LiBa₃Cu₅Ag [P2₁/m, no. 11]
functional: r2SCAN
E_form: 0.01 eV per atom

CuMoO₄ [P2₁/m, no. 11]
functional: r²SCAN+rVV10
site magnetic moment (max.): 0.66 μ_B
saturation magnetisation μ_0M_s: 0.00 T
energetic preference for ferromagnetism over the lowest-lying alternative ordering: -32 meV per magnetic atom

Ta₂Ga₂C [P6₃/mmc, no. 194], (10-10) surface
functional: r²SCAN+rVV10
surface energy σ: 1.98 J m⁻²

ordered Ta₁.₅Nb₀.₅Si [Fmm2, no. 42]
functional: r2SCAN
modulus of rigidity: 120 GPa
Young's modulus of elasticity: 306 GPa